Calculated properties

wolframite-type ScNbO4 [P2/c], self-trapped electron by r²SCAN → polaron binding energy 0.40 eV, trap level below the conduction band edge 1.18 eV, energy cost of the lattice distortion 0.78 eV, hopping energy barrier E_hop 0.11 eV
BaGaF5 [P212121, #19], excess electron self-trapped as a small polaron by r²SCAN → polaron binding energy 1.27 eV, trap level below the conduction band edge 4.01 eV, energy cost of the lattice distortion 2.74 eV, hopping energy barrier E_hop 0.74 eV
GaAlF6 [R-3, #148], excess electron self-trapped as a small polaron by r²SCAN → polaron binding energy 0.82 eV, trap level below the conduction band edge 3.32 eV, energy cost of the lattice distortion 2.50 eV, hopping energy barrier E_hop 0.73 eV
SnS2 [Fd-3m, #227], self-trapped hole (STH) by r²SCAN → polaron binding energy 0.11 eV, height of the level above the top of the valence band 0.93 eV, energy cost of the lattice distortion 0.82 eV
AgBS2 [R3c, #161], excess electron self-trapped as a small polaron by r²SCAN (remark: no self-trapped carrier was found) → polaron binding energy 0.00 eV
wurtzite ZnTe [P63mc], self-trapped hole by r2SCAN+rVV10 (remark: no self-trapped carrier was found) → polaron binding energy 0.00 eV
BaGa(BO3)F2 [P63/m, #176], self-trapped hole (STH) by r²SCAN → polaron binding energy 1.03 eV, height of the level above the top of the valence band 2.63 eV, energy cost of the lattice distortion 1.60 eV, hopping energy barrier E_hop 0.30 eV
Zr(PO4)F [C2/c], self-trapped electron by r²SCAN → polaron binding energy 0.76 eV, trap level below the conduction band edge 1.91 eV, energy cost of the lattice distortion 1.15 eV, hopping energy barrier E_hop 0.26 eV
half-Heusler ScNiSb, excess electron self-trapped as a small polaron by r²SCAN (remark: no self-trapped carrier was found) → polaron binding energy 0.00 eV
CsCa(N3)3·H2O [P-1, #2], self-trapped hole (STH) by r²SCAN → polaron binding energy 0.83 eV, height of the level above the top of the valence band 2.01 eV, energy cost of the lattice distortion 1.18 eV, hopping energy barrier E_hop 0.38 eV
C3H4BN2Cl3 [P-1, #2], self-trapped hole (STH) by r2SCAN+rVV10 → polaron binding energy 0.29 eV, height of the level above the top of the valence band 0.80 eV, energy cost of the lattice distortion 0.51 eV
Be5Te3Se2 [I-4m2], self-trapped hole by r²SCAN (remark: no self-trapped carrier was found) → polaron binding energy 0.00 eV
Fr3Lu(PO4)2 [P-3m1, #164], self-trapped hole (STH) by r²SCAN → polaron binding energy 0.91 eV, height of the level above the top of the valence band 2.26 eV, energy cost of the lattice distortion 1.35 eV
Ba4In2Te2Se5 [P4/mbm], self-trapped electron by r2SCAN+rVV10 → polaron binding energy 0.26 eV, trap level below the conduction band edge 0.77 eV, energy cost of the lattice distortion 0.51 eV, hopping energy barrier E_hop 0.10 eV
M'-YTaO4, self-trapped hole (STH) by r²SCAN → polaron binding energy 0.50 eV, height of the level above the top of the valence band 1.87 eV, energy cost of the lattice distortion 1.37 eV
Na5Nd4Si4O16F [I-4], self-trapped hole by r²SCAN → polaron binding energy 1.01 eV, height of the level above the top of the valence band 2.61 eV, energy cost of the lattice distortion 1.60 eV, hopping energy barrier E_hop 0.06 eV